Computed values

Formula	Space group	experiment	Method	Result
Ag2BaSe2	P-3m1, trigonal	-	DFT (PBE)	calculated smallest direct gap 0.60 eV
KVO2(OH)	Pm, monoclinic	-	r2SCAN+rVV10	calculated density 3.83 g/cm^3; signed distance to the hull of all other phases (positive above) 159 meV/atom; cohesive energy 4.83 eV atom⁻¹; DOS at EF 0.16 per eV per atom
CsHSe	R3m, rhombohedral	CsHSe (Pm-3m): formation enthalpy = -36.7 kcal/mol, or -0.53 eV/atom (298 K)	r2SCAN+rVV10	E_f -0.9 eV atom⁻¹
LaAcTe2	R-3m	-	r2SCAN+rVV10	E_f -1.8 eV atom⁻¹